Within r2SCAN+rVV10, wurtzite Al0.83Sc0.17N doped with 16.7% Gd on the cation sites (σ = 0, single SQS configuration, Al32Sc8Gd8N48) (remark: not checked against measurements) is found to have a lattice constant a of 3.310 Å and a lattice constant c of 5.113 Å.
Within r²SCAN, GaNi2Lu6 in Immm, no. 71 (c > b > a) is found to have a lattice constant a of 9.065 Å, a lattice constant b of 9.248 Å and a lattice constant c of 9.608 Å.
Within r²SCAN, zinc blende GaN with Ca on 4.17% of the cation sites and Hf on 4.17% of the cation sites (stress-free, one quasi-random Ga44Ca2Hf2N48 cell) (remark: not checked against measurements) is found to have a lattice constant a of 4.548 Å.
Ca-doped SrTiO3 perovskite (4 Ca replacing Sr per 8 f.u.) (single quasirandom Pm structure, (001) thin film at a biaxial misfit strain of -1%, pseudocubic lattice parameters a ≤ b) was studied in LDA (remark: not checked against measurements; for one orientation of the dopants), where its lattice constant a equals 3.784 Å, its lattice constant b equals 3.784 Å, its lattice constant c equals 3.844 Å and its volume per formula unit equals 55.05 Å³.
wurtzite GaN with Ca on 12.5% of the cation sites and Ti on 12.5% of the cation sites (stress-free, one quasi-random Ga36Ca6Ti6N48 cell) was studied in HSE06 (remark: not checked against measurements), where its lattice constant a equals 3.279 Å and its lattice constant c equals 5.227 Å.
Within r2SCAN+rVV10, a rutile TiO2 supercell (16 formula units) containing 1 oxygen vacancy and 2 Lu substituting for Ti (lowest-energy configuration found, relaxed to zero stress, space group P1, parent rutile axes with a ≤ b) (remark: not checked against measurements; the rutile cell can't hold a distortion that may lower it) is found to have a lattice constant a of 4.623 Å, a lattice constant b of 4.642 Å, a lattice constant c of 3.025 Å, a volume per formula unit of 32.43 Å³ and a largest deviation of a cell angle from 90° of 2.4 degrees.
wurtzite AlN with Yb on 33.3% of the cation sites (stress-free, one quasi-random Al32Yb16N48 cell) was studied in HSE06 (remark: not checked against measurements), where its lattice constant a equals 3.330 Å and its lattice constant c equals 5.127 Å.
Ba-doped rutile TiO2 with 1 Ba replacing Ti and 2 interstitial H per 16 formula units (lowest-energy configuration found, relaxed to zero stress, space group P1, parent rutile axes with a ≤ b) was studied in r2SCAN+rVV10 (remark: not checked against measurements; the rutile cell is partly reconstructed; the rutile cell can't hold a distortion that may lower it), where its lattice constant a equals 4.632 Å, its lattice constant b equals 4.761 Å, its lattice constant c equals 3.025 Å, its volume per formula unit equals 33.30 Å³ and its largest deviation of a cell angle from 90° equals 3.2 degrees.
lanthanum-doped wurtzite Zn0.67Mg0.33O (8.33% of the cation sites) with 4.17% compensating cation vacancies (σ = 0, single SQS configuration, Zn26Mg16La4O48) was studied in r2SCAN+rVV10 (remark: not checked against measurements), where its lattice constant a equals 3.274 Å and its lattice constant c equals 5.216 Å.
(Zn, Nb)-codoped GaN in the rocksalt structure (8.33% and 4.17% of cation sites, respectively) (σ = 0, single SQS configuration, Ga42Zn4Nb2N48) was studied in PBEsol (remark: not checked against measurements), where its lattice constant a equals 4.245 Å.
rock-salt Al0.75Sc0.25N with 6.25% Hf substitution and 2.08% compensating cation vacancies (both per cation site) (σ = 0, single SQS configuration, Al32Sc12Hf3N48) was studied in r2SCAN+rVV10 (remark: not checked against measurements), where its lattice constant a equals 4.213 Å.
FeB-type PtY (cell edges ordered b < c < a) was studied in r²SCAN, where its lattice constant a equals 7.075 Å, its lattice constant b equals 4.491 Å and its lattice constant c equals 5.557 Å.
wurtzite GaN doped with 16.7% B on the cation sites ((0001) thin film under -2% biaxial strain, one quasirandom Ga40B8N48 supercell) was studied in LDA (remark: not checked against measurements), where its lattice constant a equals 2.988 Å and its lattice constant c equals 5.051 Å.
Within LDA, wurtzite-type Ga0.75Sc0.25N containing O at 12.5% of anion sites and charge-balancing cation vacancies at 4.17% of cation sites (σ = 0, single SQS configuration, Ga34Sc12N42O6) (remark: not checked against measurements) is found to have a lattice constant a of 3.253 Å and a lattice constant c of 5.120 Å.
wurtzite Al0.67Sc0.33N in which Ti replaces 8.33% of the cations and C replaces 8.33% of the anions (σ = 0, single SQS configuration, Al28Sc16Ti4C4N44) was studied in LDA (remark: not checked against measurements), where its lattice constant a equals 3.296 Å and its lattice constant c equals 4.825 Å.
Within r²SCAN, BAs in F-43m is found to have a lattice constant a of 4.786 Å. In the lab, it shows a = 4.777 Å (cubic, 298 K).
Within LDA, polar Pca2₁ ZrO2 with cation-site fractions of 3.12% Gd and 3.12% Nb (σ = 0, single SQS configuration, Zr30GdNbO64) (remark: not checked against measurements) is found to have a lattice constant a of 5.218 Å, a lattice constant b of 5.023 Å and a lattice constant c of 5.038 Å.
Within r²SCAN, wurtzite AlN with Mg on 16.7% of the cation sites and Zr on 16.7% of the cation sites ((0001) film at -3% biaxial strain, one quasi-random Al32Mg8Zr8N48 cell) (remark: not checked against measurements) is found to have a lattice constant a of 3.149 Å and a lattice constant c of 5.190 Å.
Within LDA, polar o-HfO2 with 6.25% of the cations replaced by Pr and 1.56% of the O sites left vacant as compensation (σ = 0, single SQS configuration, Hf30Pr2O63) (remark: not checked against measurements) is found to have a lattice constant a of 5.208 Å, a lattice constant b of 5.001 Å and a lattice constant c of 5.037 Å.
Within LDA, (Ca, Zr)-codoped AlN in the rocksalt structure (25% and 25% of cation sites, respectively) (σ = 0, single SQS configuration, Al24Ca12Zr12N48) (remark: not checked against measurements) is found to have a lattice constant a of 4.416 Å.
rock salt AlN with Mg on 12.5% of the cation sites and Si on 12.5% of the cation sites (stress-free, one quasi-random Al36Mg6Si6N48 cell) was studied in r2SCAN+rVV10 (remark: not checked against measurements), where its lattice constant a equals 4.044 Å.
Within PBEsol, layered hexagonal phase of Al0.67Sc0.33N with germanium on 18.8% of the cation sites and a compensating cation-vacancy concentration of 6.25% of those sites, constrained to stay flat (σ = 0, single SQS configuration, Al20Sc16Ge9N48) (remark: not checked against measurements) is found to have a lattice constant a of 3.447 Å and a lattice constant c of 4.326 Å.
BN in P63/mmc (layered hexagonal structure) was studied in optB88-vdW, where its lattice constant a equals 2.511 Å and its lattice constant c equals 6.591 Å.
Within LDA, the perovskite compound LaLuO3 (pseudomorphic (001) layer, equibiaxial strain -2%, crystal symmetry P21/m, pseudocubic axis convention a ≤ b) (remark: not checked against measurements) is found to have a lattice constant a of 4.022 Å, a lattice constant b of 4.022 Å, a lattice constant c of 4.180 Å, a volume per formula unit of 67.60 Å³, a mean bond angle at the anions that join octahedra of 142.5 degrees and a largest deviation of a cell angle from 90° of 1.7 degrees.
Within r²SCAN, polar o-HfO2 with 3.12% of the cations replaced by Sr and 1.56% of the O sites left vacant as compensation ((111) thin film under 0% biaxial strain, one quasirandom Hf31SrO63 supercell) (remark: not checked against measurements) is found to have a lattice constant a of 5.259 Å, a lattice constant b of 5.036 Å and a lattice constant c of 5.082 Å.
MoP in P-6m2 (WC-type structure) was studied in r²SCAN, where its lattice constant a equals 3.235 Å and its lattice constant c equals 3.182 Å. In the lab, MoP (P-6m2) shows a = 3.23, c = 3.2 Å (WC type).
Within LDA, C-substituted rutile TiO2 (1 C_Ti per 8-f.u. cell) (stress-free, space group Cm, the ideal rutile cell's axes a ≤ b) (remark: not checked against measurements) is found to have a lattice constant a of 4.568 Å, a lattice constant b of 4.621 Å, a lattice constant c of 2.897 Å, a volume per formula unit of 30.57 Å³ and a largest deviation of a cell angle from 90° of 0.8 degrees.
Within LDA, a rutile TiO2 supercell (8 formula units) containing 1 oxygen vacancy and 1 Mg substituting for Ti (lowest-energy config. found, fully strained (101) epi film on RuO2, SG P1, ideal rutile a, b, c axes) (remark: not checked against measurements; for one orientation of the dopants) is found to have a lattice constant a of 4.581 Å, a lattice constant b of 4.431 Å, a lattice constant c of 2.967 Å, a volume per formula unit of 30.09 Å³ and a largest deviation of a cell angle from 90° of 1.5 degrees.
rock-salt AlN doped with 4.17 at.% B (cation basis) (σ = 0, single SQS configuration, Al46B2N48) was studied in PBEsol (remark: not checked against measurements), where its lattice constant a equals 4.048 Å.
Pb3La5As in P6_3/mcm, no. 193 was studied in r²SCAN, where its lattice constant a equals 9.682 Å and its lattice constant c equals 7.416 Å.
wz-AlN:Zn,Mo with 12.5% Zn and 4.17% Mo as percentages of all cation sites (σ = 0, single SQS configuration, Al40Zn6Mo2N48) was studied in LDA (remark: not checked against measurements), where its lattice constant a equals 3.122 Å and its lattice constant c equals 4.975 Å.
SrCu2Ga in R-3m was studied in RPBE, where its lattice constant a (hexagonal axes) equals 4.344 Å and its lattice constant c (hexagonal axes) equals 16.317 Å.